Simulation summary

## In-Ga-O in the amorphous phase (In:Ga at. ratio 1:1), O atom (bonded to 3 In and 1 Ga; to 2 In and 1 Ga without the defect; 3.38 Å from the defect) at an O vacancy with one H 3.2 Å away (charge -1; as H on metal; the missing O was bonded to 1 In and 2 Ga; the metals nearest to the vacant site are In at 1.7 Å, Ga at 1.7 Å, Ga at 2.2 Å, Ga at 2.6 Å and Ga at 3.5 Å)
r2SCAN results
remark: not checked against measurements; a learned potential made the glass; metals trap two of the electrons, and in HSE06 such forms are almost never as stable as charge +1; includes a lasting rearrangement of the glass; without the cell's charged background, about 0.2 eV higher per unit of positive charge; with the core hole its sign may differ
initial-state O 1s core-level binding energy shift relative to the O average in the defect-free film: -0.61 eV
initial-state contribution to the O 1s binding energy shift, referenced to the same atom with no defect present: -0.55 eV

## third activated complex of the reaction in which H2SO4 splits the titanium–oxygen bond of Ti(OH)3-OTi(OH)3 (a cluster mimicking TiO2) in aqueous solution, 3 further explicit waters, etchant at 1 mol/L, its parts already together, a path on which the metal first binds the new group; at this point: Ti-O breaks
ωB97M-V/SMD//B3LYP-D4 results
Wiberg bond order (WBO) of the titanium–oxygen bond to the leaving group: 0.04
central Ti atomic charge (IAO): 1.41 e
IAO partial charge of the leaving oxygen atom: -0.77 e